Simulation summary

When the tellurium recoil atom in Sb$_2$Te$_3$ (tetradymite structure, bonded to 3 Sb, 140-atom cell at 0 K, at r2SCAN+rVV10's lattice, kicked about 3° off [10-10], 64° from pointing at a bonded neighbour, on a line that passes 1.8 Å from the Sb atom 4.9 Å ahead, one trajectory after a recoil of 8.29 eV) is calculated with r²SCAN molecular dynamics, the kinetic energy of the primary knock-on atom at 79.27 fs is 2.73 eV, the kinetic energy of the primary knock-on atom at 120.41 fs is 0.64 eV, the kinetic energy of the primary knock-on atom at 180.41 fs is 0.21 eV, the kinetic energy of the primary knock-on atom at 262.91 fs is 0.12 eV, the kinetic energy of the primary knock-on atom at 397.91 fs is 0.03 eV and the kinetic energy of the primary knock-on atom at 592.91 fs is 0.04 eV.